Calculated properties

When Zn on Ga's site in CaGa2O4 [P21/c] is calculated with the study of a defect in DD-RSH-CAM (with r2SCAN's lattice and size correction), the donor level below the CBM (DD-RSH-CAM) is 4.51 eV, the defect acceptor ionization energy E_A − E_V from DD-RSH-CAM is 3.02 eV and the min(E_T − E_V, E_C − E_T) for the deepest defect level in DD-RSH-CAM is 3.02 eV. We ran r²SCAN on SrPd6Al4 [P-6m2, #187] and found that its E_form is -0.83 eV atom⁻¹. When CaGe [Cmcm] is calculated with r²SCAN, the E_form is -0.76 eV atom⁻¹. When HgZn3Te4(010) [Pmn2_1, #31] is calculated with r2SCAN+rVV10, the ionization potential (IP) is 5.31 eV. We ran r2SCAN+rVV10 on the (131) facet of ThGe2 (thorium digermanide) [Cmmm, #65] and found that its work function is 3.72 eV. We ran r²SCAN on Th2C2Te [C2/c, #15] and found that its volume is 21.9 A^3/atom. We ran r²SCAN on HfTiC2(10-14) [R-3m, #166] and found that its adsorption energy of intact NH3 (r²SCAN) is -0.91 eV. We ran r²SCAN on Cu13Ge2 [C2/m] and found that its net magnetic moment μ is 0.00 μB/atom. We ran r²SCAN on Ag2ZnGeTe4 [I-42m] (elements: metals) and found that its formation energy E_f of the most favorable swap defect between two different elements is -0.04 eV. We ran r²SCAN on 2H-niobium(IV) sulfide(0001) [P6_3/mmc, #194] and found that its surface energy γ is 0.05 J/m^2. We ran r²SCAN on SrAg2Al3 [P6/mmm, #191] and found that its bulk modulus B_0 is 76 GPa. When BaCdGeTe4 [Ama2] is calculated with r²SCAN, the volumetric mass density is 5.25 g/cm^3, the energy relative to competing phases is 7 meV/atom and the E_coh per atom is 3.11 eV atom⁻¹.